Calculated properties

Q: What does HSE06-D3(BJ)//r2SCAN+rVV10 give for the reaction Zr(acac)2* + F* + Hacac(g) → Zr(acac)3* + HF(g) at a top Zr atom (originally bonded to 6 F; already out on the surface, 6.4 Å from its lattice site) on fluorinated monoclinic ZrO2(-111), with 18.0 F per nm² (in a rebuilt form of the surface, 1.33 nm² cell) (remark: not checked against measurements; crowded by its periodic images; the surface has many rebuilt forms, and lower ones may exist; the surface is metastable, as it has a lower form)?
A: The reaction energy of the ligand's uptake is -0.08 eV.

Q: What does DFT (r2SCAN) give for V_O with 2 added H near the a-HfO2/a-SiO2 interface (5.5 Å into the amorphous HfO2 from interface 1) (remark: one site in one model; a lower structure may be missing; the passivant doesn't stay bonded at the defect; not checked against measurements)?
A: The binding energy (positive if bound) relative to 2 free H atoms (Fermi level at the VBM of amorphous HfO2) is 9.98 eV.

Task: estimate the DFT-PBEsol result for perovskite-phase BaTiO3 with Pb occupying 2 of the Ba sites in 8 formula units (one quasi-random cell, stress-free, space group Cm, pseudocubic axes a ≤ b ≤ c) (remark: not checked against measurements; the cell is polar, so this may be a frozen ferroelectric's response; includes local shifts around the defects).
Answer: ionic polarization from formal charges 28.1 μC/cm²

Q: What does transition-state theory on HSE06-D3(BJ)//r2SCAN+rVV10 give for the reaction O-H* + Zr(MeCp)2Me(OMe) → O-Zr(MeCp)2(OMe)* + CH4 (first ligand exchange) on hydroxylated α-Al2O3(0001), with 15.3 bridging OH per nm² (1.37 nm² cell) (remark: r2SCAN+rVV10 missed its lab check on barriers; a higher saddle may lie on the way; a lower path may exist; crowded by its periodic images)?
A: The log10 of the rate constant of crossing the barrier in s⁻¹ (from the adsorbed state, 100 °C) is -7.8, the log10 of the rate constant of crossing the barrier in s⁻¹ (from the adsorbed state, 200 °C) is -3.5, the log10 of the rate constant of crossing the barrier in s⁻¹ (from the adsorbed state, 300 °C) is -0.6 and the log10 of the rate constant of crossing the barrier in s⁻¹ (from the adsorbed state, 400 °C) is 1.4.

Q: What does DFT (r2SCAN) give for BAs:Mg (F-43m, N_Mg = 5.7×10²⁰ cm⁻³, 1.56% of B sites) (periodic array of neutral dopants, at the undoped r2SCAN lattice, no spin-orbit coupling) (remark: not checked against measurements)?
A: The shift of the valence band edge on doping (aligned at the host's cores) is 0.177 eV, the spectral weight kept by the valence band edge is 78 %, the share of the valence band edge on Mg is 1.6 %, the shift of the conduction band edge on doping (aligned at the host's cores) is 0.035 eV, the spectral weight kept by the conduction band edge is 97 % and the share of the conduction band edge on Mg is 0.3 %.

Task: estimate the LAK with a full core hole on r2SCAN geometries result for the O atom (of those within 4 Å) whose 1s level changes most at an O vacancy (charge 0) in In-Zn-O in the amorphous phase (In:Zn at. ratio 1:3) (remark: such values missed their lab check; a learned potential made the glass; most sites may ionize in a larger cell; some sites aren't minima in HSE06; some sites include a lasting rearrangement of the glass).
Answer: shift of the centroid of the O K-edge absorption (relative to the same atom without the defect, mean over 27 sites) -0.03 eV, shift of the centroid of the O K-edge absorption (relative to the same atom without the defect, lowest of 27 sites) -0.53 eV, shift of the centroid of the O K-edge absorption (relative to the same atom without the defect, highest of 27 sites) 0.15 eV, scatter (1σ) of the shift of the centroid of the O K-edge absorption (over 27 sites) 0.16 eV, shift of the centroid of the O K-edge absorption (relative to the same atom without the defect, mean over the 3 sites where it's bonded to 2 In and 2 Zn) -0.15 eV and shift of the centroid of the O K-edge absorption (relative to the same atom without the defect, mean over the 4 sites where it's bonded to 3 In and 1 Zn) -0.02 eV

Q: What does harmonic transition-state theory on r2SCAN+rVV10//rev-vdW-DF2 give for the reaction Rh(EtCp)(CO)2* + O* → Rh(EtCp)(CO)* + CO2* on Rh(111) precovered with 7.6 O per nm² (1.57 nm² cell) (remark: the same calculation in rev-vdW-DF2 missed its lab check on clean surfaces' barriers; the layer rearranges into a higher form than its reference, and a lower one may exist; the layer has a lower arrangement that the search missed; the search may have missed a lower arrangement of the layer; the slab's lower magnetic state isn't used; may be too fast, as any rise to the separated fragments isn't counted)?
A: The log10 of the forward rate constant in s⁻¹ (200 °C, per site at unit coverages) is 1.7, the log10 of the forward rate constant in s⁻¹ (300 °C, per site at unit coverages) is 3.6 and the log10 of the forward rate constant in s⁻¹ (400 °C, per site at unit coverages) is 4.9.

Q: What does binary-encounter-Bethe (BEB) theory on G0W0 levels//ωB97X-D3(BJ) give for gaseous AlH2 (name: aluminium dihydride) (remark: not checked against measurements)?
A: The electron energy at the peak of the ionization cross section is 48 eV.

Q: What does harmonic transition-state theory on r2SCAN+rVV10//rev-vdW-DF2 give for H2O* dissociation to OH* + H* on N(CH3)2/Mo(321) with 3.6 N(CH3)2 species/nm² (1.11 nm² cell) (remark: the same calculation in rev-vdW-DF2 missed its lab check on clean surfaces' barriers)?
A: The log10 of the forward rate constant in s⁻¹ (200 °C) is 11.0, the log10 of the forward rate constant in s⁻¹ (300 °C) is 11.3, the log10 of the forward rate constant in s⁻¹ (400 °C) is 11.6 and the log10 of the backward rate constant in s⁻¹ (300 °C, per site at unit coverages) is -7.1.

Task: estimate the PBEsol (partly with r2SCAN force constants) + T-matrix result for vanadium on a lattice site in cubic diamond (C) (charge -1, 2 unpaired electrons) (remark: not checked against measurements; leaves out scattering by the defect's spin or reorientation; from a small supercell, whose images affect the defect strongly).
Answer: lowest resonant phonon-scattering frequency (sharp or broad, from the scattering phase shifts) 6.5 THz

Task: estimate the LAK on r2SCAN geometries result for an O atom (bonded to 2 Ga and 1 Zn; 2.53 Å from the defect) at an O vacancy holding one H (charge -1; as H on metal; the missing O was bonded to 1 Ga and 3 Zn; nearest metals Zn at 1.7 Å, Ga at 1.7 Å, Zn at 1.8 Å, Zn at 2.1 Å and Zn at 3.7 Å) in amorphous Ga-Zn oxide (Ga:Zn = 1:1) (remark: such values missed their lab check; a learned potential made the glass; it may ionize in a larger cell; metals trap two of the electrons).
Answer: quadrupole coupling C_Q of ¹⁷O 4.48 MHz

Q: What does PBEsol on HSE06 geometries give for C_O-Ti_Hf in monoclinic HfO2 (P21/c, monoclinic) (charge +1, spin 1/2, on the O site with 3 Hf at a mean 2.08 Å, about C1 symmetry, nucleus: O with 2 Hf at 2.01 to 2.02 Å and 1 Ti at 2.23 Å, 2.59 Å from the atom with the most spin) (remark: this charge is never the stable one; the sign means little, as η is near 1)?
A: The quadrupole coupling eQVzz/h of ¹⁷O is 0.55 MHz.

Task: estimate the PBEsol with a finer k-mesh on r2SCAN+rVV10 geometries result for a ferroelectric Pca2_1 Hf0.5Zr0.5O2(001) film sandwiched between O-terminated RuO2(100) electrodes under short-circuit conditions (8 cation planes thick, ordered alloy, rutile RuO2 strained to fit the film, abrupt single-domain model, polarization counted from cubic fluorite, with 1/2 O removed and 1/2 F added for each outermost cation at its top interface, polarized toward the top interface) (remark: not checked against measurements; an electrode reconstructed; an energy is sensitive to spin; the reference film became distorted at an interface; includes any change in the interface's reconstruction).
Answer: energy change from the stoichiometric interface (relative to O2 and F2 at 0 K, uncorrected) -1.08 eV per O replaced

Q: What does PW6B95-D3(BJ)//ωB97X-D3(BJ) give for the reactant complex of the gas-phase insertion WH2Cp2 + SiHCl → WH(SiH2Cl)Cp2 (singlet) (remark: not checked against measurements)?
A: The enthalpy at 298 K relative to the separated reactants is -95.1 kJ/mol.

Q: What does ωB97M-V/C-PCM//B3LYP-D4 give for the aqueous cleavage of the Sn-O bond of Sn(OH)3-OSi(OH)3 (a cluster model of a silicate of Sn) by HF2⁻ (3 further explicit waters, etchant at 1 mol/L, an alternative to the lowest path found, a path on which the metal first binds the new group) (remark: this method missed its lab check; the metal has fewer neighbors than in many solids, so may react far more easily than its film; the metal may hold too few waters; ωB97M-V's barriers on metals are below measured ones; forms with a further bridge, which can be much lower, were left out)?
A: The Gibbs energy barrier at 25 °C (largest rise from the reactants or any minimum reached first) is 51.3 kJ/mol.

Task: estimate the rev-vdW-DF2 result for the reaction Al(CH3CH(CH2)CH3)(acac)* → Al(acac)* + CH3CH(CH2)CH3* on Al/Cu-terminated η2-CuAl(001) (axes b < c < a) (acac: acetylacetonate) (remark: this method missed its lab check; the barrier may be too low, as DFT didn't follow the whole path; a much lower path may exist).
Answer: activation barrier from the adsorbed reactant 1.78 eV